GeBi2Te4 (R-3m); vdW-DF-C09; CBM effective mass: 0.10 m_e
Zr3W3Ir2 (Pmm2); MS-PBEl; electronic density of states near the Fermi level (within about 0.2 eV): 0.667 states/eV per atom